With rev-vdW-DF2, we obtain for a nanosheet of GeBi2Te4 (R3m, #160) (layer count 2) (remark: doubtful) a work function φ of 4.46 eV.

Calculations on the (001) surface of NiAl2 (Immm, #71) (4.0 Å thick layer) with DFT-PBE yield an E_surf of 1.53 J/m2.

Calculations on the neutral C vacancy in Sn3SiC4 (P-43m, #215) (32-site supercell, all Δμ = 0 relative to the elemental phases) with PBE+D3 (remark: doubtful: it includes the strain energy of another functional's geometry) yield a ΔEf of 1.51 eV.

Calculations on Cd on a lattice site in 2H-gold (1/36 substitution) with DFT-PBE yield a N(E) within ~0.4 eV of EF of 0.289 states/eV per atom.

With rev-vdW-DF2, we obtain for a Sn substitutional on Ti (site 2 of 2) in HfTi3N2 (Amm2, #38) (16.7% Sn doping) a N(E) within ~0.4 eV of EF of 0.552 states/eV per atom.

With DFT (LDA), we obtain for a Sb substitutional on Se (site 6 of 6) in W3MoS2Se6 (P3m1, #156) (5.56% Sb doping) (remark: doubtful) a total magnetic moment per cell of 0.097 μB and a maximum atom-resolved spin moment of 0.014 μB.

Calculations on Mn9Cu3CN2 (P-3m1, #164) with DFT-PBEsol (remark: doubtful) yield a total magnetic moment per atom of 1.23 μB/atom.

With r2SCAN+D3(BJ), we obtain for a neutral S self-interstitial in ZrSnS3Se (P3m1, #156) (24-atom supercell) a maximum host-atom displacement Δr_max of 1.044 Å.

Calculations on an In substitutional on Sn (site 2 of 2) in SnGeSi3 (R3m, #160) (1/6 substitution) with DFT (LDA) (remark: doubtful: it includes the strain energy of another functional's geometry) yield a ΔE_sub of 0.54 eV.

Calculations on the (010) surface of TiSi2 (titanium disilicide) (Immm, #71) (11.9 Å thick layer) with DFT-r2SCAN yield a density of states at the Fermi level of 0.378 states/eV per atom.

Calculations on CdTe (cadmium(II) telluride) with revPBE yield a computed band-gap energy of 0.88 eV. As measured, CdTe (F-43m) has a band gap of 1.56 eV (zincblende, 300 K).

Calculations on K4SeTe (R-3m, #166) with DFT-PBEsol yield a computed band-gap energy of 2.02 eV.

Calculations on the (110) surface of rock-salt potassium fluoride (3.8 Å thick layer) with r2SCAN+D3(BJ)-ATM yield an electron affinity (EA) of 0.49 eV.

With DFT-PBEsol, we obtain for a Ti substitutional on Sc in C15 ScAl2 (Fd-3m, #227) (1/8 substitution) a ΔE_sub of 0.61 eV.

Calculations on the (010) surface of Ga2AlP3 (Imm2) (11.7 Å film) with DFT (LDA) (remark: doubtful: it includes the strain energy of another functional's geometry) yield an E_surf of 0.95 J/m2.

With DFT (LDA), we obtain for WMoTe4 (Pmma) (remark: doubtful) a harmonic mean of the directional hole effective masses of 1.549 m_0.

Calculations on a neutral Se-on-Te antisite in TeSe5 (P1) (30-atom cell) with PBEsol+D3(BJ) yield a computed width of the largest electronic gap close to EF of 0.586 eV and a computed HOMO-LUMO energy gap ΔEHL of 0.586 eV.

With DFT-PBE, we obtain for the (010) surface of beta-zirconium monosilicide (Cmcm, #63) (14.9 Å thick layer) an average nearest-neighbor distance of 2.651 Å, a z_max − z_min of the slab's atomic positions of 12.48 Å and a separation of the closest pair of atoms of 2.463 Å.

Calculations on Si4GeC2Sn (Cm) with MACE-MPA-0 (machine-learned potential) yield a ΔE_mix vs. P3m1 Si4Ge3Sn and P3m1 Si4C3Sn of 121.5 meV/atom.

With WC, we obtain for the (100) surface of orthorhombic magnesium germanium nitride (Pna2_1, #33) (5.5 Å thick layer) an electron affinity (EA) of 3.12 eV.

With DFT-PBE, we obtain for the (010) surface of Ni2PI (Cm, #8) (7.4 Å thick layer) a work function φ of 5.03 eV.

Calculations on an In substitutional on Sn in SnSiGe2 (R3m, #160) (1/7 substitution) with DFT-r2SCAN (remark: doubtful: it includes the strain energy of another functional's geometry) yield a ΔE_sub of 0.25 eV.

With PET-OMat-S (machine-learned potential), we obtain for Fe2Ni2Tl2Te3S (C2, #5) (remark: not the ground state) an atomic volume of 23.1 Å^3/atom.

Calculations on the (11-20) surface of wurtzite magnesium selenide (4.2 Å thick layer) with HSE06@PBE yield a computed minimum direct band gap of 4.163 eV. Measurements on bulk MgSe (zincblende, F-43m) find a band gap of 4.0 eV.